At the PBEsol level, hexagonal gallium tantalum carbide GaTaC2 in P63mc shows a bulk elastic modulus of 163 GPa.
At the SevenNet-l3i5 (machine-learned potential) level, C15 CaAl2 in Fd-3m shows a bulk elastic modulus of 58 GPa. As measured, CaAl2 (Fd-3m) has a bulk modulus of 47 GPa.